First-principles data

[r²SCAN] Ta2NbMo3 in P4/mmm, No. 123, neutral Mo_Nb, periodic cell with 24 atoms: density of states within about 0.4 eV of the Fermi level = 0.668 states/eV per atom
[r2SCAN+SOC] A15 V3Ge, As_V, 1/24 substitution: density of states within about 0.4 eV of the Fermi level = 0.917 states/eV per atom
[PBEsol] Ca9Bi3N2 in P-3m1, No. 164, neutral Vac_Ca (13-fold site), periodic cell with 28 atoms: density of states within about 0.4 eV of the Fermi level = 0.178 states/eV per atom
[r²SCAN] La5Rh2Ge in Fmmm, No. 69, Sn_Ge, 1/4 substitution: density of states within about 0.4 eV of the Fermi level = 0.867 states/eV per atom
[PBEsol] Au3Sn2Bi2 in C2/m: density of states within about 0.4 eV of the Fermi level = 0.400 states/eV per atom, shear modulus (Hill average) = 17.48 GPa, Young's modulus (Hill average) = 48.40 GPa, Poisson's ratio (Hill average) = 0.385
[r2SCAN+rVV10] Ta4CrFe3 in P4/mmm, No. 123: density of states within about 0.4 eV of the Fermi level = 0.704 states/eV per atom, spin polarisation near the Fermi level = 23.42 %, largest spin moment on one atom = 1.710 μB
[PBEsol] ScZr5Zn4 in P4/mmm, No. 123, Ga_Zn (site 1 of 2), 1/16 substitution (remark: doubtful: it relaxed to a cell whose proportions differ from the given one's by over 8%): density of states within about 0.4 eV of the Fermi level = 0.865 states/eV per atom
[LDA (VWN)] γ-trititanium pentoxide: density of states within about 0.4 eV of the Fermi level = 0.716 states/eV per atom
[EV93] HfTiSe3Te in P21/m, neutral Te-on-Hf antisite, 24-atom cell: density of states within about 0.4 eV of the Fermi level = 0.347 states/eV per atom
[LDA] Pt2B in Fddd, No. 70, neutral Vac_Pt, periodic cell with 24 atoms: density of states within about 0.4 eV of the Fermi level = 0.290 states/eV per atom
[r²SCAN] SnSTe in C2, neutral S vacancy (site 2 of 2), 24-atom cell: density of states within about 0.4 eV of the Fermi level = 0.244 states/eV per atom
[BEEF-vdW] ZrTiCuAu3 in Imm2, No. 44: density of states within about 0.4 eV of the Fermi level = 0.573 states/eV per atom, spin polarisation near the Fermi level = 23.39 %, largest spin moment on one atom = 0.617 μB